Simulation summary

HSE06 hybrid DFT predicts that Li on Zn's site in ZnSb2O6 (P42/mnm) (remark: further charges may be stable) has a (−/0) level relative to the valence band maximum of 0.35 eV and a (−/0) level's depth below the conduction band minimum of 2.42 eV. HSE06 hybrid DFT predicts that the monoclinic AsBe2P3Sn2(11-1) surface (C2, No. 5) (terminated by P over BeSn, from the bulk band edges) has an E_vac − E_CBM of 4.07 eV. HSE06 hybrid DFT gives the cubic Cu7LaO12(100) surface (Im-3, No. 204) (terminated by a half layer of O over 2 O and 4 Cu, from the bulk band edges) an E_vac − E_VBM of 7.09 eV. r2SCAN meta-GGA predicts that the cubic Bi7C12Fe8La21(100) surface (Fm-3m, No. 225) (terminated by 2 C over 4 La and, on the other side, terminated by La5Bi5 over 2 C) has a mean surface excess energy per unit area of 0.82 J/m² and an isotropic part of the mean tensile surface stress of 1.0 N/m. r2SCAN meta-GGA gives the (F_N–Cd_Ga) defect complex in hexagonal gallium(III) nitride a pairing energy ((Cd_Ga-F_N)• from Cd_Ga′ + F_N••, energy cost of separating the pair) of 1.58 eV and a pairing energy ((Cd_Ga-F_N)′ from Cd_Ga′ + F_N×, energy cost of separating the pair) of 0.82 eV. r2SCAN meta-GGA predicts that the orthorhombic K2Pd3S4(001) surface (Fddd, No. 70) (terminated by K over 2 S) has a tensile surface stress τ averaged over in-plane directions of 0.2 N/m. r2SCAN meta-GGA predicts that Al as a dilute alloying solute in L12 Pt3Ti (remark: it replaces Ti; with a chemical potential of -3.2 eV for the replaced atom) has an E_sol relative to the pure solute element of -2.88 eV. HSE06 hybrid DFT predicts that the (N_O–K_Sn) defect complex in tetragonal stannous oxide has a total magnetic moment in charge state -2 of 0 Bohr magnetons.